## free-standing (101) slab of polar orthorhombic (Pca21) ZrO2 with 4 cation layers, polar direction c, 37 Å² surface cell with 1 H⁺ attached to the negative face and 1 OH⁻ to the positive face
HSE06 on r²SCAN+rVV10 geometries results
remark: not checked against measurements; sensitive to the arrangement of H; the k-mesh can miss a band edge
electron affinity (from the bulk band edge, polarization's positive face): 1.56 eV
electron affinity (from the bulk band edge, polarization's negative face): 1.74 eV

## [As(OH)2(H2O)]⁺ dissolved in water, trigonal-pyramidal geometry, singlet state
B3LYP-D4/C-PCM with no outer waters results
bond length from As to hydroxide: 1.768 Å
bond length from As to water: 2.095 Å

## N(CH3)2 group transfer from adsorbed Al(N(CH3)2)F2 to the Al-terminated RuAl(100) surface leaving adsorbed AlF2
RPBE//rev-vdW-DF2 results
remark: this method puts whole depositions too far uphill
reaction energy (each species adsorbed separately): 1.00 eV

## amorphous phase of In-Ga-Zn-O with 1:3:6 cation stoichiometry, Ga atom (bonded to 4 O; 3.67 Å from the defect) at interstitial H (charge +1; as a hydroxyl; nearest metals Ga at 2.4 Å, In at 2.6 Å, In at 2.6 Å, Zn at 2.7 Å and Zn at 2.9 Å)
r2SCAN meta-GGA results
remark: such values missed their lab check; a learned potential made the glass
quadrupole coupling C_Q of ⁷¹Ga: 24.4 MHz
field-gradient asymmetry η: 0.39

## gas-phase dissociative electron attachment e⁻ + Hf(OiPr)4 → Hf(OiPr)3⁻ + OiPr
B2GP-PLYP-D3(BJ)//ωB97X-D3(BJ) results
remark: not checked against measurements
thermochemical threshold energy at 0 K: 4.94 eV

## Si0.5Ge0.5(100)-(2×1) with its dimer atoms each bearing one H, etch step H(g) → H (on its neighbour Ge), with the surface's Ge-Ge parted (the first reaction of H• near the Ge-Ge back bond of (*Ge)2GeH2; once the site has reacted with 1 H2), 1.22 nm² surface cell
r²SCAN+rVV10 results
remark: one random arrangement of the alloy
length of the new Ge-H bond in the product: 1.56 Å

## undercoordinated Si site (three C neighbors, one dangling bond) to which H has been added near the boundary between SiO2 and 4H-SiC(1-100), distance 0.4 Å from interface 2 into 4H-SiC
HSE06 hybrid DFT results
remark: one site in one model; the defect moves or rebonds away from this site; this method missed its lab check
isotropic C-13 hyperfine coupling of the atom with the most spin (charge state +1): 103.8 MHz

## SnO2:Ta (P42/mnm, 3.12% of Sn sites, [Ta] = 8.6×10²⁰ cm⁻³), neutral dopants on a regular lattice, r2SCAN cell of the dopant-free crystal, SOC off
HSE06 on r²SCAN geometries results
remark: this method missed its lab check
optical effective mass of the electrons: 0.364 m_e
unscreened plasma energy: 1.81 eV

## La–Ce co-doped polar o-phase HfO2 (Pca2_1) with La on 12.5% and Ce on 6.25% of cation sites, compensated by vacancies on 3.12% of O sites, zero stress, one Hf26La4Ce2O62 special quasirandom structure (SQS)
r²SCAN+rVV10 results
remark: not checked against measurements; the polar phase is strongly distorted
mean optical permittivity: 4.83

## cubic Laves phase LaIr2, cell and coordinates from the r²SCAN meta-GGA
r2SCAN meta-GGA results
mean Fermi velocity: 4.08 ×10⁵ m/s

## surface-bound Al(C2H5)2(CH3) on aluminum-terminated Al3Ti(110)
r²SCAN+rVV10//rev-vdW-DF2 results
remark: the same calculation in rev-vdW-DF2 missed its lab check; some starts fell apart, so it may be short-lived
adsorption energy (negative if bound): -1.26 eV
formation energy (against Al(s), CH4(g) and H2(g)): 2.72 eV

## amorphous In-Ga-Zn oxide (In:Ga:Zn = 4:2:3), O atom (bonded to 2 In and 2 Zn; 2.88 Å from the defect) at an O vacancy (charge 0; the missing O was bonded to 3 In and 1 Zn; nearest metals In at 1.9 Å, In at 2.2 Å, Zn at 2.3 Å, In at 2.3 Å and Zn at 3.2 Å)
LAK on r²SCAN geometries results
remark: such values missed their lab check; a learned potential made the glass; it may ionize in a larger cell
quadrupole coupling C_Q of ¹⁷O: 2.22 MHz

## HfSiO4 in I41/amd, vacancy of Si, charge -2, spin 1, about C2 symmetry, nucleus: Hf with 8 O at 1.93 to 2.37 Å, 4.42 Å from the atom with the most spin, mean of 2 alike
DD-PBE0 on HSE06 geometries results
remark: this charge is never the stable one
net spin on the atom (in its Voronoi cell): 0.002 electrons

## bare (110)-oriented molybdenum surface, C atom (bonded to H, 2 C and Ru; one of 5 alike) of intact adsorbed RuCpEt(CO)2, at a coverage of 0.89/nm²
PBEsol ΔSCF on r²SCAN+rVV10 geometries results
remark: its lab check passed, but had no case like this
core-level C 1s binding energy (from the Fermi level, calibrated to one measured line): 284.83 eV

## free pair of neutral fluorine and argon atoms, energies in the center-of-mass system, collision at zero impact parameter, lowest state found
scalar-relativistic LDA results
remark: not checked against measurements
distance of closest approach (at 1000 eV): 0.3581 Å
distance of closest approach (at 3000 eV): 0.2198 Å

## Pca2₁ Hf0.5Zr0.5O2 with an uncompensated oxygen-vacancy concentration of 3.12% of the O sublattice, (001) film with εxx = εyy = 0% in the film plane, one quasirandom Hf16Zr16O62 supercell, monodomain, index 1 for the long axis, index 3 for the polarization direction relative to fluorite
r²SCAN+rVV10 results
remark: not checked against measurements
elastic constant C11: 388 GPa
elastic constant C22: 386 GPa
elastic constant C33: 353 GPa
elastic constant C23: 122 GPa
elastic constant C13: 114 GPa
elastic constant C12: 155 GPa

## gaseous InMe(iBu), name: isobutyl(methyl)indium
binary-encounter-Bethe (BEB) theory on Hartree-Fock orbitals with an ωB97M-V threshold results
remark: not checked against measurements
peak total electron-impact ionization cross section: 18.3 Å²
electron energy at the peak of the ionization cross section: 72 eV

## interstitial O at the (101) twin boundary in C54 TiSi2, most stable site, one solute atom per 0.80 nm², with a the shortest axis and c the longest
r2SCAN meta-GGA results
shortest O-Si distance from the solute: 1.66 Å
shortest O-Ti distance from the solute: 2.16 Å
Bader charge of the O solute: -1.75 e
Voronoi volume of the O solute: 9.7 Å³

## H-covered AlN(0001)-(2×2) surface with N adatoms, reaction SiH4(g) + H* → SiH3* + H2(g) (exchange with a surface group; the molecule's H atom bonds to the surface group's H atom, and the rest of the molecule stays on the surface) at a surface N adatom, 1.00 nm² surface cell
transition-state theory on r²SCAN+rVV10 results
remark: not checked against measurements
log10 of the rate of crossing the barrier in s⁻¹ (from the gas at 1 Torr, per free site, 1100 °C): -5.9
log10 of the rate of crossing the barrier in s⁻¹ (from the gas at 1 Torr, per free site, 1350 °C): -4.4
log10 of the rate of crossing the barrier in s⁻¹ (from the gas at 1 Torr, per free site, 1600 °C): -3.3

## gas-phase DEA channel Sn(OH)4 + e⁻ → Sn(OH)3⁻ + OH
ωB97M-V//ωB97X-D3(BJ) results
remark: not checked against measurements
thermochemical threshold energy at 0 K: 0.74 eV

## gaseous RuBr2(CO)3, name: dibromotricarbonylruthenium
B2GP-PLYP-D3(BJ)//ωB97X-D3(BJ) results
remark: not checked against measurements
vertical ionization energy: 9.34 eV
adiabatic ionization energy: 8.96 eV
vertical electron affinity: 2.46 eV
adiabatic electron affinity: 2.93 eV
anion vertical detachment energy: 3.30 eV

## a-InGaZnO4 (cooling rate 270 K/ps), O atom (bonded to 1 Ga and 2 Zn; to 1 Ga and 3 Zn without the defect; 3.06 Å from the defect) at interstitial H (charge -1; as H on metal; nearest metals Zn at 1.6 Å, In at 2.1 Å, Ga at 2.3 Å, Ga at 2.9 Å and Ga at 3.0 Å)
r2SCAN meta-GGA results
remark: not checked against measurements; a learned potential made the glass; usually not the lowest form at this charge; without the cell's charged background, about 0.2 eV higher per unit of positive charge; with the core hole its sign may differ
initial-state O 1s binding-energy shift (relative to its element's mean in the defect-free film): -0.88 eV
initial-state O 1s binding-energy shift (relative to the same atom without the defect): -0.20 eV

## LaPdTl in P-62m, cell and coordinates from the r²SCAN meta-GGA
PBEsol + Boltzmann transport with a constant mean free path results
remark: not checked against measurements
transverse orbital magnetoresistance Δρ/ρ (averaged over three axes, with field times mean free path at 100 T nm): 2.5 %
transverse orbital magnetoresistance Δρ/ρ (averaged over three axes, with field times mean free path at 1000 T nm): 59 %
longitudinal orbital magnetoresistance Δρ/ρ (averaged over three axes, with field times mean free path at 100 T nm): 1.1 %
longitudinal orbital magnetoresistance Δρ/ρ (averaged over three axes, with field times mean free path at 1000 T nm): 21 %

## amorphous phase of In-Ga-Zn-O with 10:1:1 cation stoichiometry, O atom (neighbours In at 2.11 Å (which has 4 O), In at 2.18 Å (6 O), In at 2.24 Å (6 O), In at 2.49 Å (7 O); 3.71 Å from the defect) at an O vacancy (charge +1; the missing O was bonded to 4 In; nearest metals In at 2.2 Å, In at 2.3 Å, In at 2.4 Å and In at 2.7 Å)
LAK on r²SCAN geometries results
remark: not checked against measurements; a learned potential made the glass; it may ionize in a larger cell; this form is never the stable one in HSE06
isotropic ¹⁷O hyperfine coupling: -25.2 MHz
principal ¹⁷O hyperfine value (smallest in size): -18.5 MHz
principal ¹⁷O hyperfine value (middle in size): -18.6 MHz
principal ¹⁷O hyperfine value (largest in size): -38.5 MHz